r2SCAN+rVV10//rev-vdW-DF2 run on reaction Ti(N(CH3)2)2* + H* → Ti(N(CH3)2)* + HN(CH3)2* on N/Ti-terminated TiN(100) (remark: this method puts whole depositions too far uphill) finished: reaction energy relative to isolated adsorbed species, without coadsorbate interactions = 1.18 eV
HSE06-D3(BJ)//r2SCAN+rVV10 run on Al2O3(0001) (α phase, bare surface), etch step (*F)2(*O)3AlF → the surface without it + AlF3(g) (AlF3 leaving; once the site has reacted with 3 HF), 1.37 nm² cell (remark: not checked against measurements; it's only for a move to another site; other bonds change too) finished: ΔE_rxn (to adsorbed products) = 1.23 eV
optB88-vdW//rev-vdW-DF2 run on formation of cyclo[CCHCHCHCHCH]* and OH* from C6H6* and O* on the (10-15) surface of ruthenium (remark: not checked against measurements) finished: reaction energy relative to isolated adsorbed species, without coadsorbate interactions = 0.24 eV
r2SCAN+rVV10 run on clean copper (111) surface, reaction Ru(EtCp)2 → C14H17Ru* + H* (by C-H scission; Ru(EtCp)2 = bis(ethylcyclopentadienyl)ruthenium) at a full inhibitor layer of ethanol (bound by EtOH → C2H5O* + ½ H2; 4.7 per nm²), 1.48 nm² cell (remark: not checked against measurements; the inhibitors move aside, over an unknown barrier) finished: E(adsorbed products) − E(separated reactants) = 0.25 eV
RPBE//r2SCAN+rVV10 run on α-cristobalite SiO2(101) with 4.9 single silanols per nm², reaction O-Hf(C5H5)(NMe2)2* + H → O-Hf(C5H5)(NMe2)* + HNMe2 (ligand's removal by a hydrogen atom; following O-H* + HfCp(NMe2)3 → O-Hf(C5H5)(NMe2)2* + HNMe2; the grafted Hf is bonded to one O of the surface), 1.63 nm² cell (remark: not checked against measurements) finished: reaction energy at the most stable site found, from separated reactants to separated products = -0.74 eV
r2SCAN+rVV10//rev-vdW-DF2 run on the reaction CCHCHCCHCO* → CHCCHCHC* + CO* on Rh(211) (remark: not checked against measurements; the slab's lower magnetic state isn't used) finished: reaction energy relative to isolated adsorbed species, without coadsorbate interactions = -0.88 eV
optB88-vdW//r2SCAN+rVV10 run on hydroxylated monoclinic ZrO2(-111), with 4.5 bridging OH per nm², reaction [C4H9S]* + MoCl5 → Cl* + [C4H9S]MoCl4 at a full inhibitor layer of butanethiol (bound by BuSH + OH* → C4H9S* + H2O; 3.0 per nm²), less one molecule per cell,, 1.33 nm² cell (remark: not checked against measurements; in the adsorbed product the ligand only bridges to the surface) finished: E(adsorbed products) − E(separated reactants) = -2.22 eV
r2SCAN+rVV10//rev-vdW-DF2 run on reaction Mo(PhEt)* → Mo* + PhEt* on Mo(110) precovered with 8.0 O per nm², 1.12 nm² cell, PhEt: ethylbenzene (remark: this method puts whole depositions too far uphill; the layer rearranges into a higher form than its reference, and a lower one may exist) finished: reaction energy relative to isolated adsorbed species, without coadsorbate interactions = 0.30 eV
RPBE//rev-vdW-DF2 run on step in which adsorbed N2H4 and adsorbed O react to give adsorbed NH2NH and adsorbed OH on W(110) (remark: not checked against measurements) finished: reaction energy relative to isolated adsorbed species, without coadsorbate interactions = 0.07 eV
optB88-vdW//rev-vdW-DF2 run on transformation of surface-bound Ta(NH3)F2 into surface-bound Ta(NH2)(HF)F on the nitrogen-terminated (10-11) face of epsilon-TaN (remark: this method puts whole depositions too far uphill) finished: reaction energy relative to isolated adsorbed species, without coadsorbate interactions = 1.27 eV
RPBE//rev-vdW-DF2 run on bond cleavage in SiH4* giving SiH3* + H* on Si-terminated C54-TiSi2(111) after preadsorption of 8.8 Br atoms nm⁻², 1.36 nm² cell (remark: not checked against measurements; the surface itself rearranges; the layer rearranges into a lower form than its reference; an adsorbed state may be short-lived; the layer has a lower arrangement that the search missed; the search may have missed a lower arrangement of the layer; may include a further rebuilding of the surface; the layer is metastable) finished: reaction energy relative to isolated adsorbed species, without coadsorbate interactions = 0.88 eV
r2SCAN+rVV10 run on clean Si(001)-(2×1) surface, reaction SiH2Cl2(g) → SiHCl2* + H* (dissociative adsorption; SiHCl2 goes to the Ge atom and H to the Si atom) at neighbouring atoms of two dimers in one row (bare Si and bare Ge), 2.36 nm² cell (remark: not checked against measurements; the path was followed in a higher electronic state) finished: E(product) − E(separated reactants) = -1.98 eV
optB88-vdW//rev-vdW-DF2 run on SiH3SiH2SiH2(ads) → SiH3SiH2(ads) + SiH2(ads) on NbSi2(10-12) with Si termination (remark: not checked against measurements) finished: reaction energy relative to isolated adsorbed species, without coadsorbate interactions = -0.29 eV
optB88-vdW//rev-vdW-DF2 run on reaction Mo(cyclo[CCHCHCHCHCH])(C6H6)* → Mo(C6H6)* + cyclo[CCHCHCHCHCH]* on Si-terminated tetragonal MoSi2(112) (remark: this method puts whole depositions too far uphill) finished: reaction energy relative to isolated adsorbed species, without coadsorbate interactions = -1.39 eV
HSE06-D3(BJ)//r2SCAN+rVV10 run on amorphous HfO2 with 6.7×10¹⁴ OH/cm², reaction O-H* + HfCp(NMe2)3 → O-Hf(C5H5)(NMe2)2* + HNMe2 (HfCp(NMe2)3 = (cyclopentadienyl)tris(dimethylamido)hafnium) at a full inhibitor layer of methanethiol (bound by MeSH + OH* → CH3S* + H2O; 3.3 per nm²), 1.19 nm² cell (remark: not checked against measurements; a spectator ligand has slipped on or left its metal; one patch of a glass that a learned potential made) finished: E(adsorbed products) − E(separated reactants) = -0.64 eV
HSE06-D3(BJ)//r2SCAN+rVV10 run on β-Si3N4 (0001) surface with NH2 and NH densities of 6.0 and 6.0 nm⁻², respectively, reaction N-H* + HfI4 → N-HfI3* + HI (first ligand exchange), 1.50 nm² cell (remark: not checked against measurements) finished: energy of the separated products relative to the separated reactants = -0.70 eV, reaction energy at the most stable site found, from separated reactants to separated products = -1.54 eV, reaction energy from separated reactants to adsorbed products, before desorption = -1.53 eV, product desorption energy = 0.83 eV
HSE06-D3(BJ)//r2SCAN+rVV10 run on 4H-SiC(11-20), otherwise H-terminated, reaction PH2* → PH* + H* (decomposition of an adsorbed fragment; the group's H moves to a surface C atom that is bonded to its site) at two bonded surface atoms (Si-PH2 and bare C), 1.07 nm² cell (remark: not checked against measurements) finished: reaction energy ΔE = -0.90 eV
PBE0-D3(BJ) on r2SCAN+rVV10 geometries run on a-MgSiO3, reaction Si-O + HF → Si-F + H-O of one molecule with one Si-O bond, at one 1.61 Å bond picked as typical, with the attacked Si bonded to 4 O, and the leaving O to 2 Si and 1 Mg at angles of 126° and 130° to the bond (remark: the same calculation in r2SCAN+rVV10 missed its lab check on reaction energies; a learned potential made the glass; other bonds change too; the search is unsure in glasses with a metal; the attacked bond doesn't fully break) finished: ΔE_r with respect to the isolated gas molecule and the empty glass host (exothermic if < 0) = 0.17 eV
RPBE//rev-vdW-DF2 run on the reaction CH3F* → CH3* + F* on Al/Rh-terminated RhAl(110) (remark: not checked against measurements) finished: reaction energy relative to isolated adsorbed species, without coadsorbate interactions = -0.93 eV
rev-vdW-DF2 run on Al(CH3)3* + TaCl5* → Al(CH3)3Cl* + TaCl4* on Al3Ta(110) (Al termination) (remark: this method puts whole depositions too far uphill; the program warned about an electronic state) finished: reaction energy relative to isolated adsorbed species, without coadsorbate interactions = -0.57 eV
rev-vdW-DF2 run on the reaction CHCCHC* → CCHCC* + H* on Co(0001) (remark: not checked against measurements) finished: reaction energy relative to isolated adsorbed species, without coadsorbate interactions = 0.37 eV
RPBE//rev-vdW-DF2 run on transfer of one H atom from adsorbed cyclo[CH2CH2CH2CH2CH] to the surface, giving cyclo[CH2CH2CH2CHCH]*, on the silicon-terminated (111) facet of NiSi2 (remark: not checked against measurements) finished: reaction energy relative to isolated adsorbed species, without coadsorbate interactions = 0.49 eV
rev-vdW-DF2 run on SiFI3* -> SiI3* + F* on PtSi(011) with Si termination, in the b < a < c setting (remark: not checked against measurements; a pose with a barely broken bond is lower) finished: reaction energy relative to isolated adsorbed species, without coadsorbate interactions = -1.49 eV
r2SCAN on r2SCAN+rVV10 geometries run on organosilica glass (SiCOH) with Si:CH3 = 3:1 (model composition Si30C10O55H30), reaction Si-CH3 + HCl → Si-Cl + CH4 of one molecule with one Si-CH3 bond, lowest found in a search over such bonds (remark: the same calculation in r2SCAN+rVV10 missed its lab check on reaction energies; the glass is a bond-switching model) finished: ΔE_rxn (vs. free molecule + empty glass, by-product removed to the gas phase, negative = favourable) = -1.04 eV